DFT results

Calculations on a neutral nitrogen monovacancy (V_N) (next to 6 Ta) in TaNbN (P-3m1, trigonal) (24-atom host supercell) with GGA-PBEsol yield a mean density of states in a window of roughly ±0.4 eV centred on EF of 0.532 states/eV per atom.

With GGA-PBEsol, we obtain for an indium-on-aluminum substitution (In_Al) (next to 9 Al and 3 Cu) in Ti4CuAl3 (P3m1, trigonal) (1-in-12 replacement) a mean density of states in a window of roughly ±0.4 eV centred on EF of 0.885 states/eV per atom.